First-principles data

RPBE//rev-vdW-DF2 run on the reaction N2O* → NO* + N* on Mo(110) precovered with 2.7 CH2CHCH2 per nm², 1.12 nm² cell (remark: the clean surface's value is doubtful) finished: ΔΔE_TS (covered − clean, each vs. gas phase) = -0.10 eV
optB88-vdW//rev-vdW-DF2 run on the reaction Si3H8* → SiH3SiH2* + SiH3* on Co/Si-terminated CoSi(100) precovered with 3.2 Me-amd per nm², 1.56 nm² cell, Me-amd: N,N'-dimethylacetamidinate (remark: the same calculation in rev-vdW-DF2 missed its lab check on clean surfaces' barriers; the layer has a lower arrangement that the search missed; the barrier may be far too high, as the path may not begin at the reactant's lowest pose; the barrier may be too low, as DFT didn't follow the whole path; the clean surface's cell may differ in width) finished: ΔΔE_TS (covered − clean, each vs. gas phase) = 4.10 eV